formula	case	functional	remark	result
alpha-cristobalite SiO2 (101) surface carrying 4.9 × 10¹⁴ single silanols/cm²	band of the Si-I stretch of I bonded to Si (mixed with the skeletal bend at SiH2 bonded to I and O; one mode per cell) at the reacting site before the step O-SiH2I* + H2O → O-SiH2(OH)* + HI (earlier: SiH2I2 binds at O-H and loses I as HI), 1.6 nm² supercell	GGA-PBEsol	not checked against measurements; less sure, as it couples to atoms that were held	IR band intensity per simulation cell (electric field along the surface normal) 4.6 km/mol
otherwise H-covered Si(001)-2×1	band of the antisymmetric Si-H stretch of SiH2 bonded to Cl and Si (one mode per cell) at the reacting site after the step SiH2Cl2(g) → SiH2Cl* + Cl* (at the two atoms of one dimer (bare Si and bare Si)), 2.4 nm² cell	GGA-PBEsol	not checked against measurements; the product may have lower forms; rough, from few k-points	sum of the two in-plane components of the infrared intensity per cell 79 km/mol